DFT results

r²SCAN+rVV10 run on non-crystalline SiO₂ with 4.1 surface OH groups per square nanometer, reaction O-H* + MoCl5 → O-MoCl4* + HCl at a full inhibitor layer of 1,3-diisopropylimidazol-2-ylidene (bound by IiPr + H* → C9H17N2*; 0.7 per nm²), 1.45 nm² cell (remark: an unconfirmed saddle; one patch of a glass that a learned potential made; the slab has a lower form) finished: Bader charge of the reacting Mo atom at the transition state = 2.25 e, Bader charge of the reacting Cl atom at the transition state = -0.55 e
r²SCAN ΔSCF run on low-density non-crystalline InGaZnO₄ (mass density 5.53 g/cm³), O atom (neighbours Ga at 1.84 Å (which has 4 O), Ga at 1.87 Å (4 O), Zn at 2.00 Å (4 O); 2.7 Å from the defect) at an O vacancy holding one H (charge -1; as H on metal; the missing O was bonded to 1 In, 1 Ga and 1 Zn; nearest metals Zn at 1.8 Å, In at 2.4 Å, Ga at 2.8 Å, In at 2.9 Å and Zn at 3.0 Å) (remark: not checked against measurements; a learned potential made the glass; metals trap two of the electrons, and in HSE06 such forms are almost never as stable as charge +1; includes a lasting rearrangement of the glass; without the cell's charged background, about 0.2 eV higher per unit of positive charge) finished: core-level O 1s binding-energy shift (relative to its element's mean in the defect-free film) = 0.91 eV
CCSD(T)//PBE0-D3(BJ) run on gas-phase reaction C2H2 → CHC + H finished: reaction enthalpy at 298 K = 555.3 kJ/mol
DFT-r2SCAN run on beta-Ga2O3 (C2/m), vacancy of Ga next to a vacancy of O, in its lowest form at each charge (remark: not checked against measurements) finished: relaxation volume (charge -1, Fermi level at the valence band top) = -1.4 Å³, relaxation volume (charge -1, Fermi level at the conduction band bottom) = -8.6 Å³, slope of the formation energy with tensile biaxial strain in the (001) plane (charge -1, Fermi level at the valence band top) = 142 meV/%, slope of the formation energy with tensile strain under uniaxial stress along [100] (charge -1, Fermi level at the valence band top) = -37 meV/%
DFT-r2SCAN run on amorphous In-Ga-Zn-O (In:Ga:Zn = 5:1:3), Zn atom (bonded to 4 O; to 5 O without the defect; 2.54 Å from the defect) at an O vacancy holding one H (charge +1; as H on metal; the missing O was bonded to 2 In, 1 Ga and 1 Zn; nearest metals Ga at 2.0 Å, In at 2.3 Å, In at 2.5 Å, Zn at 2.5 Å and In at 3.4 Å) (remark: such values missed their lab check; a learned potential made the glass) finished: quadrupole coupling C_Q of ⁶⁷Zn = 39.9 MHz, field-gradient asymmetry η = 0.74
PBEsol on r²SCAN+rVV10 geometries run on slab model of the orthorhombic Pbcn ZrO₂ (100) surface (free-standing, 6 cation layers), indexed on a 5.0 × 5.6 × 5.2 Å cell, with 2 H2O taken up on each face per 29 Å² cell (remark: not checked against measurements) finished: energy of the crystal that it was cut from relative to the bulk monoclinic (P21/c) phase = 159.5 meV per cation
r²SCAN-D4//ωB97X-D3(BJ) run on neutral loss of OH on electron ionization of gaseous V(OH)₄ (products: V(OH)₃⁺ + OH + 2 e⁻) (remark: not checked against measurements) finished: thermochemical threshold energy at 0 K = 11.44 eV
r²SCAN ΔSCF on r²SCAN+rVV10 geometries run on bare W(110), C atom (in C2H5; bonded to 3 H and C, and to W of the surface) of reacted EtI (split into C2H5 (on W) and I (on W)), coverage 0.88 per nm² (remark: its lab check passed, but had no case like this; other products may be lower) finished: core-level C 1s binding energy (from the Fermi level, calibrated to one measured line) = 285.21 eV